Q: What does HSE06 ΔSCF on r2SCAN+rVV10 geometries give for a surface O atom (bonded to H and Si, and to Mg of the adsorbate; level with the adsorbate-free surface's top heavy atom) beside the adsorbed product of the step O-H* + MgCp2 → O-Mg(C5H5)* + CpH on α-cristobalite SiO2(101) with 4.9 single silanols per nm² (coverage 0.61 per nm²) (remark: its lab check passed, but had no case like this; the product may have lower forms)?
A: The O 1s core-electron binding energy (CEBE) from the adsorbate-free substrate's vacuum level on a scale anchored to one measured line is 539.68 eV and the O 1s binding energy shift relative to the substrate peak is 1.73 eV.

Task: estimate the r2SCAN meta-GGA result for an In atom (bonded to 5 O; 2.68 Å from the defect) at interstitial H (charge +1; as a hydroxyl; nearest metals Zn at 2.5 Å, Zn at 2.6 Å, In at 2.7 Å, In at 3.0 Å and Zn at 3.3 Å) in amorphous indium gallium zinc oxide with an atomic ratio of In:Ga:Zn = 5:1:6 (remark: such values missed their lab check, which had only other elements; a learned potential made the glass).
Answer: C_Q(¹¹⁵In) 313 MHz and quadrupolar asymmetry parameter η_Q 0.17

Task: estimate the HSE06 (relaxed in HSE06) result for interstitial H in loosely packed, low-density amorphous InGaZnO4 (5.53 g/cm³) (remark: a learned potential made the glass; not checked against measurements; the RPA puts such levels lower in energy).
Answer: SD over sites of the (+1/-1) CTL (hydridic H only at q = -1) 0.18 eV

Task: estimate the HSE06-D3(BJ)//r2SCAN+rVV10 result for the reaction O-H* + Ru(EtCp)2 → O-Ru(EtCp)* + EtCpH (Ru(EtCp)2 = bis(ethylcyclopentadienyl)ruthenium) on a-Ta2O5 with a surface OH coverage of 4.7 per nm² (lateral cell area: 1.27 nm²) (remark: not checked against measurements; one patch of a glass that a learned potential made; the slab has a lower form).
Answer: energy change of reaction from isolated reactants to adsorbed products -0.05 eV, overall energy change of reaction from isolated reactants to isolated products 0.83 eV and desorption energy E_des of the gas-phase product 0.88 eV